| compound | space group | case | functional | remark | result |
|---|---|---|---|---|---|
| elemental silver | Fm-3m | isolated [110] nanowire with a diameter of 0.48 nm, made, 3 atoms per unit cell | RPBE on rescaled r2SCAN geometries | this method missed its lab check on elements' work functions | work function 4.28 eV |
| Rh | Fm-3m | free-standing 1.21 nm thick (110) film, 9 atomic layers | RPBE on rescaled r2SCAN geometries | this method missed its lab check on elements' work functions | work function 4.34 eV |
| nickel monosilicide | Pnma | freestanding 0.77-nm-thick (100)-oriented thin film, 12-atomic-layer slab, Si-terminated on both sides, unrelaxed spacing of 0.87 Å to the subsurface Ni layer, ordered H adlayer of 5.4 atoms/nm² on the top surface | DFT (r2SCAN) | this method missed its lab check on elements' work functions | work function (mean of the top and bottom faces) 4.97 eV |
| layer of adsorbed NH on Si-terminated ZrSi2(021) (lattice parameters c < a < b) | - | cell cross-section 0.92 nm^2 | rev-vdW-DF2 | the surface itself rearranges | work function (8.7 per nm²) 3.44 eV; mean Bader charge per adsorbate (8.7 per nm²) -1.41 e; work function (10.9 per nm²) 3.32 eV; mean Bader charge per adsorbate (10.9 per nm²) -1.42 e; work function (13.1 per nm²) 3.05 eV; mean Bader charge per adsorbate (13.1 per nm²) -1.45 e |
| adlayer of NH2 on Si-terminated PtSi(011) (axes b < a < c) | - | cell cross-section 1.58 nm^2 | rev-vdW-DF2 | the surface itself rearranges; at best metastable in rev-vdW-DF2; may be far too high, as forms that rebuild the surface were set aside | work function (12.7 per nm²) 3.01 eV; mean Bader charge per adsorbate (12.7 per nm²) -0.65 e; work function (13.3 per nm²) 3.27 eV; mean Bader charge per adsorbate (13.3 per nm²) -0.55 e |
| TiN(100) slab, initially bare, with O surface coverage of 2.8 atoms per square nanometre | - | 0.71 nm^2 surface supercell | rev-vdW-DF2//r2SCAN+rVV10 | a rebuilt layer, which a real surface needn't reach | work function 5.70 eV; change in work function from the unmodified surface 2.51 eV |
| an adlayer of NH on Ir(211) | - | 1.09 nm² cell | rev-vdW-DF2 | - | work function (14.6 per nm²) 3.51 eV; mean Bader charge per adsorbate (14.6 per nm²) -0.54 e; work function (16.4 per nm²) 3.16 eV; mean Bader charge per adsorbate (16.4 per nm²) -0.55 e |
| pseudomorphic Re on monolayer WS2 | - | 1 monolayer | r2SCAN+rVV10 | - | work function 5.14 eV; shortest distance from the first layer to substrate S 2.29 Å; Bader charge per atom of the first layer 0.40 e; magnitude of the top layer's Hirshfeld spin moment per atom 0.00 μB; top layer's d-band centre relative to the Fermi level -1.13 eV |